First-principles data

Task: estimate the LAK result for LiCu3 (Pm-3m, No. 221) (strained +1.2% in shear between [110] and [001]).
Answer: computed band gap 0.00 eV

Task: estimate the r²SCAN result for Sn3PbS2Se2 (C2/m, No. 12).
Answer: mean Pb–neighbor distance (6 nearest neighbors) 3.012 Å and mean Sn–neighbor distance (6 nearest neighbors) 2.969 Å

Task: estimate the HSE result for Ta3ZrW2 (P4/mmm, No. 123).
Answer: incompressibility 195 GPa

Q: What does AM05 give for CrPbS2 (R-3m)?
A: The magnetic moment is 0.70 μB per atom.

Task: estimate the GGA-PBEsol result for BaPd2Al (Pmmn, No. 59).
Answer: lowest ω_opt(Γ) (< 0 if imaginary) 57.89 1/cm, electron-phonon coupling constant λ 0.235 and mean free path of electrons at 300 K 12.31 nm

Task: estimate the HSE12s result for TiMnPt2 (I4/mmm).
Answer: computed band gap 0.00 eV

Task: estimate the PET-OMAD-S (machine-learned potential) result for Ga4C2SSe (I-4).
Answer: mean atomic volume 16.2 Å³ per atom

Q: What does AM05 give for Ti2Rh (I4/mmm) (-3% uniaxial strain along [001])?
A: The electronic density of states near the Fermi level (within about 0.2 eV) is 0.525 states/eV per atom, the average electron speed at the Fermi level is 3.829 10⁵ m/s, the E_strained − E_unstrained is 8.375 meV/atom and the stress along the uniaxial loading direction (positive for tension) is -6.081 GPa.